At the PBE level, the (101) surface of Pt2B2O [I4/mmm] shows a surface energy of 1.33 J/m².

According to PBE, Ba3La3Rh11(0001) surface [P3m1] has a surface energy of 0.22 J/m².

At the PBE level, the (110) surface of BaPd [Pm-3m] shows a surface energy of 0.43 J/m².

According to r²SCAN, the (3-2-12) surface of AuMo6S8 [R-3] has a surface energy of 0.65 J/m².

At the r2SCAN+rVV10 level, Ba2MgB6O12(0001) surface [R-3] shows a surface energy of 0.70 J/m².

According to PBE, AlB2-type ScB2(0001) surface has a surface energy of 3.23 J/m².

At the r2SCAN+rVV10 level, TlNO2(011) surface [Amm2] (remark: may be polar) shows a surface energy of 0.36 J/m².

At the r²SCAN level, La3Rh4Ge4(001) surface [I4/mmm] shows a surface energy of 0.43 J/m².

At the PBE level, TaW(001) surface [P4/nmm] shows a surface energy of 3.21 J/m².

At the r²SCAN level, L21 LuCu2In(111) surface shows a surface energy of 1.46 J/m².

According to r2SCAN+rVV10, HfRh3B(111) surface [Pm-3m] has a surface energy of 2.66 J/m².

According to PBE, Zr3Al(211) surface [Pm-3m] has a surface energy of 1.82 J/m².